First-principles data

Ba₂Pd₄AuGe₃ (P4̄m2, tetragonal), v_Ge⁰ center (4-fold site), 30-atom supercell, referenced to the pure elements / N12 (remark: doubtful: it includes the strain energy of another functional's geometry) / ΔEf: 0.88 eV
In2AlP3 (C222), neutral P vacancy (next to 1 Al and 3 In), 24-atom cell, from the pure elements / r2SCAN / ΔEf: 3.12 eV
ScTiP (P4/nmm, tetragonal), Nᵢ⁰ center, 48-atom supercell, referenced to the pure elements / PBEsol / ΔEf: -1.90 eV
In₃PAsSb (P4̄m2, tetragonal), In_As⁰ center, 24-atom supercell, referenced to the pure elements / SevenNet-0 (machine-learned potential) / ΔEf: 1.30 eV
Ca₂Co₄Ge₃P (P4mm, tetragonal), v_Co⁰ center (next to 4 Ge), 40-atom supercell, referenced to the pure elements / r²SCAN+rVV10 (remark: doubtful: it includes the strain energy of another functional's geometry) / ΔEf: 0.87 eV
SrLa2Ag2Al7 (C2/m), neutral La-on-Ag antisite, 36-atom cell, from the pure elements / HSE06 (remark: doubtful: it includes the strain energy of another functional's geometry) / ΔEf: 1.70 eV
Ga₆Al₂P₅Sb₃ (R3m, rhombohedral), Ga_Al⁰ center (site 2 of 2), 48-atom supercell, referenced to the pure elements / TM (remark: doubtful: it includes the strain energy of another functional's geometry) / ΔEf: -0.04 eV
Ti₃TaWC₅ (R3m, rhombohedral), Ta_Ti⁰ center (site 3 of 3), 40-atom supercell, referenced to the pure elements / HSE06 (remark: doubtful: it includes the strain energy of another functional's geometry) / ΔEf: 0.60 eV
Al₂V₂O₇ (C2/c, monoclinic), Va_O⁰ center (site 2 of 4), 44-atom supercell, referenced to the pure elements / HSE06 (remark: doubtful: it includes the strain energy of another functional's geometry) / ΔEf: 6.08 eV
Ta₂MoCo₉ (P3̄m1, trigonal), v_Co⁰ center (next to 8 Co, 1 Mo and 3 Ta), 36-atom supercell, referenced to the pure elements / TM (remark: doubtful: it includes the strain energy of another functional's geometry) / ΔEf: 2.36 eV
InAlPAs (P1), neutral P vacancy (next to 3 Al and 1 In), 32-atom cell, from the pure elements / LDA (remark: doubtful: it includes the strain energy of another functional's geometry) / ΔEf: 3.84 eV
silicon carbide (SiC) (Amm2, orthorhombic), Si_C⁰ center (next to 1 C), carbon-rich, 48 atoms/cell / HSE06 / ΔEf: 0.74 eV
SnSi₅ (P3m1, trigonal), Hᵢ⁰ center, tin-rich, 36 atoms/cell / r2SCAN / ΔEf: 1.59 eV
La3CuN3 (P4/mmm), neutral La vacancy (6-fold site), 28-atom cell, from the pure elements / LDA (remark: doubtful: it includes the strain energy of another functional's geometry) / ΔEf: 5.53 eV
In2Ga2PAs3 (C2), neutral As vacancy (site 1 of 2), 32-atom cell, from the pure elements / MACE-MPA-0+D3(BJ) (machine-learned potential) / ΔEf: 2.24 eV
Bi₅S₈ (F4̄3m, cubic), Biᵢ⁰ center, bismuth-rich, 26 atoms/cell / PBEsol / ΔEf: -2.01 eV